First-principles data

crystal; case; method; remark; intrinsic coercive field from the path's steepest slope (forward) [MV/cm]; intrinsic coercive field from the path's steepest slope (backward) [MV/cm]
polar Pca2₁ HfO2 with anion-site N at 3.12% and charge-compensating O vacancies at 1.56% of the O sites; (111) film at +2% biaxial strain, Hf32O61N2 cell, uniform polarization reversal with the polar and spacer layers swapping roles; r²SCAN+rVV10; "this method missed its lab check; another path to the same state is lower; real films switch at far lower fields"; 15.3; 14.0
polar orthorhombic ZrO2 (space group Pca2_1) with 12.5% of the cations replaced by Y and 6.25% by W; stress-free, one quasi-random Zr26Y4W2O64 cell, uniform polarization reversal with oxygen crossing the cation planes, through Pbcm; LDA; "the same calculation in r2SCAN+rVV10 missed its lab check; real films switch at far lower fields"; 18.2; 20.0
polar orthorhombic HfO2 (space group Pca2_1) with 6.25% of the cations replaced by La and 6.25% by Nb; (001) film at 0% biaxial strain, one quasi-random Hf28La2Nb2O64 cell, uniform polarization reversal with oxygen crossing the cation planes, through Pbcm; LDA; "the same calculation in r2SCAN+rVV10 missed its lab check; real films switch at far lower fields"; 18.2; 17.5
HfO2 (Pca2₁) doped with Sn at 6.25% of the cation sublattice; (001) film at +2% biaxial strain, one quasi-random Hf30Sn2O64 cell, uniform polarization reversal with oxygen crossing the cation planes, through Pbcm; r2SCAN; "the same calculation in r2SCAN+rVV10 missed its lab check; real films switch at far lower fields"; 17.8; 17.8
polar orthorhombic (Pca21) ZrO2 with Y on 6.25% of the cation sites and Mo on 3.12% of the cation sites; stress-free, one quasi-random Zr29Y2MoO64 cell, uniform polarization reversal through the tetragonal structure; PBEsol; "the same calculation in r2SCAN+rVV10 missed its lab check; real films switch at far lower fields"; 8.4; 8.3
polar o-ZrO2 with 6.25% of the cations replaced by Lu and 1.56% of the O sites left vacant as compensation; (111) film at +2% biaxial strain, one quasi-random Zr30Lu2O63 cell, uniform polarization reversal through the tetragonal structure; r2SCAN; "the same calculation in r2SCAN+rVV10 missed its lab check; the tetragonal structure is distorted; real films switch at far lower fields"; 5.8; 4.6
wurtzite AlN with Ca on 8.33% of the cation sites and Ti on 8.33% of the cation sites; (0001) film at -1% biaxial strain, one quasi-random Al40Ca4Ti4N48 cell, uniform polarization reversal through the layered hexagonal structure; PBEsol; "the same calculation in r2SCAN+rVV10 missed its lab check; real films switch at far lower fields"; 33.6; 32.8
polar orthorhombic (Pca21) HfO2 with Y on 6.25% of the cation sites and Ta on 6.25% of the cation sites; (001) film at -2% biaxial strain, one quasi-random Hf28Y2Ta2O64 cell, uniform polarization reversal with the polar and spacer layers swapping roles; r2SCAN; "the same calculation in r2SCAN+rVV10 missed its lab check; real films switch at far lower fields"; 17.4; 18.2
polar o-Hf0.5Zr0.5O2 with 3.12% of the cations replaced by Ba and 1.56% of the O sites left vacant as compensation; (111) film at -3% biaxial strain, one quasi-random Zr16Hf15BaO63 cell, uniform polarization reversal with oxygen crossing the cation planes, through Pbcm; r²SCAN+rVV10; "this method missed its lab check; real films switch at far lower fields"; 14.8; 16.7
wurtzite AlN with In on 16.7% of the cation sites and La on 16.7% of the cation sites; stress-free, one quasi-random Al32In8La8N48 cell, uniform polarization reversal through the layered hexagonal structure; r2SCAN; "the same calculation in r2SCAN+rVV10 missed its lab check; real films switch at far lower fields"; 32.9; 37.8
polar o-ZrO2 with 12.5% of the cations replaced by Sc and 3.12% of the O sites left vacant as compensation; (111) film at 0% biaxial strain, one quasi-random Zr28Sc4O62 cell, uniform polarization reversal through the tetragonal structure; r2SCAN; "the same calculation in r2SCAN+rVV10 missed its lab check; the polar phase is strongly distorted; real films switch at far lower fields"; 4.5; 3.6
polar orthorhombic (Pca21) HfO2 with Lu on 6.25% of the cation sites and compensating vacancies on 1.56% of the O sites; (001) film at -2% biaxial strain, one quasi-random Hf30Lu2O63 cell, uniform polarization reversal with oxygen crossing the cation planes, through Pbcm; LDA; "the same calculation in r2SCAN+rVV10 missed its lab check; real films switch at far lower fields"; 22.1; 21.4
polar o-Hf0.5Zr0.5O2 with 12.5% of the cations replaced by Sc and 3.12% of the O sites left vacant as compensation; (001) film at +2% biaxial strain, one quasi-random Hf14Zr14Sc4O62 cell, uniform polarization reversal through the tetragonal structure; LDA; "the same calculation in r2SCAN+rVV10 missed its lab check; the tetragonal structure is distorted; real films switch at far lower fields"; 6.9; 5.4
polar orthorhombic (Pca21) Hf0.5Zr0.5O2 with Zn on 3.12% of the cation sites and compensating vacancies on 1.56% of the O sites; (111) film at 0% biaxial strain, one quasi-random Zr16Hf15ZnO63 cell, uniform polarization reversal with oxygen crossing the cation planes, through Pbcm; PBEsol; "the same calculation in r2SCAN+rVV10 missed its lab check; real films switch at far lower fields"; 16.4; 15.8
polar orthorhombic (Pca21) HfO2 with La on 6.25% of the cation sites and Ta on 6.25% of the cation sites; (001) film at +2% biaxial strain, one quasi-random Hf28La2Ta2O64 cell, uniform polarization reversal with oxygen crossing the cation planes, through Pbcm; r2SCAN; "the same calculation in r2SCAN+rVV10 missed its lab check; real films switch at far lower fields"; 17.8; 17.6
polar orthorhombic HfO2 (space group Pca2_1) with 6.25% of the cations replaced by Sr and 12.5% by Ta; stress-free, one quasi-random Hf26Ta4Sr2O64 cell, uniform polarization reversal with oxygen crossing the cation planes, through Pbcm; r²SCAN+rVV10; "this method missed its lab check; real films switch at far lower fields"; 19.2; 15.5
polar orthorhombic (Pca21) Hf0.25Zr0.75O2 with La on 6.25% of the cation sites and compensating vacancies on 1.56% of the O sites; stress-free, one quasi-random Zr23Hf7La2O63 cell, uniform polarization reversal with oxygen crossing the cation planes, through Pbcm; PBEsol; "the same calculation in r2SCAN+rVV10 missed its lab check; real films switch at far lower fields"; 16.4; 15.4
polar orthorhombic HfO2 (space group Pca2_1) with 6.25% of the cations replaced by Ca and 6.25% by W; stress-free, one quasi-random Hf28Ca2W2O64 cell, uniform polarization reversal through the tetragonal structure; r²SCAN+rVV10; "this method missed its lab check; real films switch at far lower fields"; 11.0; 12.5
wurtzite Al0.75Sc0.25N with Zn on 4.17% of the cation sites and Hf on 4.17% of the cation sites; stress-free, one quasi-random Al32Sc12Hf2Zn2N48 cell, uniform polarization reversal through the layered hexagonal structure; PBEsol; "the same calculation in r2SCAN+rVV10 missed its lab check; real films switch at far lower fields"; 10.3; 9.9
wurtzite AlN with Mg on 16.7% of the cation sites and Ti on 16.7% of the cation sites; (0001) film at -2% biaxial strain, one quasi-random Al32Mg8Ti8N48 cell, uniform polarization reversal through the layered hexagonal structure; LDA; "the same calculation in r2SCAN+rVV10 missed its lab check; real films switch at far lower fields"; 33.4; 32.5
polar Pca2₁ ZrO2 with anion-site N at 3.12% and charge-compensating O vacancies at 1.56% of the O sites; (001) film at -2% biaxial strain, Zr32O61N2 cell, uniform polarization reversal with the polar and spacer layers swapping roles; r²SCAN+rVV10; "this method missed its lab check; real films switch at far lower fields"; 10.2; 6.1
polar orthorhombic (Pca21) ZrO2 with Sr on 6.25% of the cation sites and compensating vacancies on 3.12% of the O sites; (001) film at -2% biaxial strain, one quasi-random Zr30Sr2O62 cell, uniform polarization reversal with oxygen crossing the cation planes, through Pbcm; PBEsol; "the same calculation in r2SCAN+rVV10 missed its lab check; real films switch at far lower fields"; 17.2; 17.4
polar orthorhombic HfO2 (space group Pca2_1) with 6.25% of the cations replaced by Al and 3.12% by Mo; stress-free, one quasi-random Hf29Al2MoO64 cell, uniform polarization reversal with oxygen crossing the cation planes, through Pbcm; r2SCAN; "the same calculation in r2SCAN+rVV10 missed its lab check; real films switch at far lower fields"; 16.7; 16.0
polar orthorhombic (Pca21) HfO2 with uncompensated vacancies on 3.12% of the O sites; (111) film at +2% biaxial strain, Hf32O62 cell, uniform polarization reversal with oxygen crossing the cation planes, through Pbcm; LDA; "the same calculation in r2SCAN+rVV10 missed its lab check; real films switch at far lower fields"; 17.7; 17.7
ZrO2 (Pca2₁) doped with Ti at 12.5% of the cation sublattice; (111) film at -2% biaxial strain, one quasi-random Zr28Ti4O64 cell, uniform polarization reversal with the polar and spacer layers swapping roles; r2SCAN; "the same calculation in r2SCAN+rVV10 missed its lab check; real films switch at far lower fields"; 6.1; 6.0
orthorhombic Pca2₁ ZrO2; (101) film at +1% biaxial strain, uniform polarization reversal with oxygen crossing the cation planes, through Pbcm; PBEsol; "the same calculation in r2SCAN+rVV10 missed its lab check; real films switch at far lower fields"; 15.6; 15.6
polar orthorhombic (Pca21) HfO2 with Ca on 6.25% of the cation sites and compensating vacancies on 3.12% of the O sites; (111) film at -2% biaxial strain, one quasi-random Hf30Ca2O62 cell, uniform polarization reversal with the polar and spacer layers swapping roles; r2SCAN; "the same calculation in r2SCAN+rVV10 missed its lab check; real films switch at far lower fields"; 8.6; 6.2
polar orthorhombic (Pca21) ZrO2 with Sc on 6.25% of the cation sites and W on 3.12% of the cation sites; stress-free, one quasi-random Zr29Sc2WO64 cell, uniform polarization reversal with oxygen crossing the cation planes, through Pbcm; r2SCAN; "the same calculation in r2SCAN+rVV10 missed its lab check; real films switch at far lower fields"; 14.8; 14.8
polar orthorhombic (Pca21) HfO2 with Al on 12.5% of the cation sites and compensating vacancies on 3.12% of the O sites; (111) film at 0% biaxial strain, one quasi-random Hf28Al4O62 cell, uniform polarization reversal with the polar and spacer layers swapping roles; r2SCAN; "the same calculation in r2SCAN+rVV10 missed its lab check; a more distorted form of the stress-free polar phase is lower; another path to the same state is lower; real films switch at far lower fields"; 6.8; 9.8
polar orthorhombic (Pca21) HfO2 with Mg on 6.25% of the cation sites and Nb on 12.5% of the cation sites; stress-free, one quasi-random Hf26Nb4Mg2O64 cell, uniform polarization reversal with oxygen crossing the cation planes, through Pbcm; PBEsol; "the same calculation in r2SCAN+rVV10 missed its lab check; real films switch at far lower fields"; 17.0; 18.2
wurtzite Zn0.67Mg0.33O with indium substituted on 8.33% of cation sites and a compensating cation-vacancy concentration of 4.17% of cation sites; stress-free, one quasi-random Zn26Mg16In4O48 cell, uniform polarization reversal through the layered hexagonal structure; PBEsol; "the same calculation in r2SCAN+rVV10 missed its lab check; real films switch at far lower fields"; 3.7; 2.9
Hf0.25Zr0.75O2 (Pca2₁) doped with Ge at 3.12% of the cation sublattice; stress-free, one quasi-random Zr24Hf7GeO64 cell, uniform polarization reversal with oxygen crossing the cation planes, through Pbcm; LDA; "the same calculation in r2SCAN+rVV10 missed its lab check; real films switch at far lower fields"; 15.1; 15.2